β-PbF2(111) slab, reaction PbH* + F* → Pb vacancy + PbHF(g) at a top Pb atom (originally bonded to 7 F), surface unit cell of 1.35 nm² by rev-vdW-DF2//r2SCAN+rVV10 (remark: not checked against measurements; may include a rearrangement of the surface; the vacancy's form may be peculiar to r2SCAN+rVV10) -> energy to desorb the etch product 2.33 eV
CuCl2(001) facet, reaction Cu(OH)* + Cl* → Cu vacancy + CuCl(OH)(g) at a top Cu atom (originally bonded to 4 Cl), surface unit cell of 1.67 nm² by HSE06-D3(BJ)//r2SCAN+rVV10 (remark: not checked against measurements; a lower magnetic state may exist; its electronic state is in doubt) -> energy to desorb the etch product 3.96 eV
F-terminated m-ZrO2(-111) (18.0 F nm⁻²), reaction Zr* + 4 F* → Zr vacancy + ZrF4(g) at a top Zr atom (originally bonded to 6 F; already out on the surface, 6.4 Å from its lattice site), rebuilt surface structure, A_cell = 1.33 nm² by HSE06-D3(BJ)//r2SCAN+rVV10 (remark: not checked against measurements; the surface has many rebuilt forms, and lower ones may exist; the surface is metastable, as it has a lower form) -> energy to desorb the etch product 2.46 eV
GaF3(01-12) at its fivefold site, reaction Ga(THF)* + 3 F* → Ga vacancy + GaF3(THF)(g) at a top Ga atom (originally bonded to 5 F), surface unit cell of 2.01 nm² by r2SCAN+rVV10 (remark: not checked against measurements) -> energy to desorb the etch product 5.20 eV
(01-12) surface of α-AlF3 at its hexacoordinate site, reaction Al(NH3)* + 3 F* → Al vacancy + AlF3(NH3)(g) at a top Al atom (originally bonded to 6 F), surface unit cell of 1.92 nm² by r2SCAN+rVV10 (remark: not checked against measurements; a state may be metastable) -> energy to desorb the etch product 5.78 eV
HfF4(100) with one added HfF4 unit, reaction Hf(CO)* + 4 F* → HfF4(CO)(g) at the added Hf atom (originally bonded to 6 F), surface unit cell of 1.52 nm² by r2SCAN+rVV10 (remark: not checked against measurements) -> energy to desorb the etch product 2.31 eV
fluorinated rutile SnO2(110), with 9.3 F per nm², reaction Sn(N2H4)2* + 4 F* → Sn vacancy + SnF4(N2H4)2(g) at a top Sn atom (originally bonded to 5 O and 1 F), 1.29 nm² cell by rev-vdW-DF2//r2SCAN+rVV10 (remark: not checked against measurements; a state may be metastable; sensitive to the slab's thickness) -> energy to desorb the etch product 3.41 eV
bare beta-Ga2O3(010), reaction GaCl3(DME)* + 3 H* (on O) → Ga vacancy holding 3 H + GaCl3(DME)(g) (DME = 1,2-dimethoxyethane) at a top Ga atom (originally bonded to 3 O), surface unit cell of 1.37 nm² by HSE06-D3(BJ)//r2SCAN+rVV10 (remark: not checked against measurements; a state may be metastable; the surface is metastable, as it has a lower form) -> energy to desorb the etch product 3.72 eV
SnF4(001) facet, reaction Sn(OCH3)3* + F* → Sn vacancy + SnF(OCH3)3(g) at a top Sn atom (originally bonded to 6 F), surface unit cell of 1.65 nm² by ωB97M-V//r2SCAN+rVV10 (remark: not checked against measurements) -> energy to desorb the etch product 4.78 eV
SrF2(111), reaction Sr(CH3COO)2* → Sr vacancy + Sr(CH3COO)2(g) at a top Sr atom (originally bonded to 7 F), 1.29 nm² cell by ωB97M-V//r2SCAN+rVV10 (remark: not checked against measurements) -> energy to desorb the etch product 5.85 eV
CuCl(110) facet, reaction Cu(N2H4)* + Cl* → Cu vacancy + CuCl(N2H4)(g) at a top Cu atom (originally bonded to 3 Cl), surface unit cell of 1.60 nm² by HSE06-D3(BJ)//r2SCAN+rVV10 (remark: not checked against measurements; the whole slab distorted, so it may not be the real surface) -> energy to desorb the etch product 2.03 eV
BaF2(111) facet, reaction Ba(CH3)2* → Ba vacancy + Ba(CH3)2(g) at a top Ba atom (originally bonded to 7 F), surface unit cell of 1.48 nm² by rev-vdW-DF2//r2SCAN+rVV10 (remark: not checked against measurements) -> energy to desorb the etch product 4.93 eV
MnCl2(10-14) facet, reaction Mn(HCOO)* + Cl* → Mn vacancy + MnCl(HCOO)(g) at a top Mn atom (originally bonded to 5 Cl), surface unit cell of 1.58 nm² by ωB97M-V//r2SCAN+rVV10 (remark: not checked against measurements) -> energy to desorb the etch product 3.11 eV
(100) surface of β-ZrF4 with one ZrF4 unit added, reaction Zr(OH)2* + 2 F* → ZrF2(OH)2(g) at the added Zr atom (originally bonded to 6 F), surface unit cell of 1.54 nm² by ωB97M-V//r2SCAN+rVV10 (remark: not checked against measurements) -> energy to desorb the etch product 2.66 eV